{"formula": "rearranged F-bearing amorphous HfO2 surface at an adsorbed HF coverage of 1.7 nm⁻²", "case": "A = 1.20 nm² per surface cell", "xc": "r²SCAN+rVV10", "remark": "a rebuilt layer, which a real surface needn't reach; one patch of a glass that a learned potential made", "shift of the vacuum level from the unmodified surface, relative to the potential deep in the slab [eV]": -0.74}